{"formula": "La at the Σ9 (114)[1-10] symmetric tilt grain boundary in bcc Mo", "case": "substituting for Mo 1.5 Å from the boundary plane, one solute atom per 0.84 nm²", "xc": "r²SCAN", "remark": "this method missed its lab check", "energy change on moving the solute from a substitutional site in bulk Mo to the segregation site [eV]": -2.21}